Computed values

CuLuS2 [P3m1] was studied in r2SCAN meta-GGA, where its static permittivity equals 14.

CaInTe2 [I4_1/amd] was studied in r2SCAN+rVV10, where its width of the clear window above the lowest plasmon equals 0.01 eV, its width of the hyperbolic range of photon energy equals 0.69 eV, its chroma C* equals 17, its lightness L* equals 68, its redness a* equals -11 and its yellowness b* equals 13.

Zr2PI2 [P-3m1] was studied in anisotropic Eliashberg theory in PBEsol, where its superconducting temperature by anisotropic Eliashberg theory equals 0.0 K.

K2O3Th [C2/c] was studied in r2SCAN meta-GGA, where its volume equals 19 Å³ per atom.

Within r2SCAN meta-GGA, NaBeF3 (sodium trifluoroberyllate) [Cc] is found to have an electronic permittivity of 1.67.

NaTl4 [C2/m] was studied in r2SCAN, harmonic, where its lowest optical phonon at Γ (negative if imaginary) by r2SCAN equals 18 cm⁻¹, its highest phonon at Γ without the LO shift by r2SCAN equals 112 cm⁻¹, its lowest phonon among the waves that double the cell (negative if imaginary) by r2SCAN equals -11 cm⁻¹, its most imaginary phonon (negative, or 0 if there is none) by r2SCAN equals -11 cm⁻¹ and its top of the phonon spectrum by r2SCAN equals 156 cm⁻¹.

Within r2SCAN meta-GGA, Ti3InB4 [R-3m] is found to have a density of 5.58 g/cm³, a cohesive energy of 6.04 eV/atom and a states at Fermi level of 0.284 per eV per atom.

La6InGa [P4/mmm] was studied in r2SCAN+rVV10 (remark: the magnetic order is undecided), where its net moment equals 0.1 μB per atom.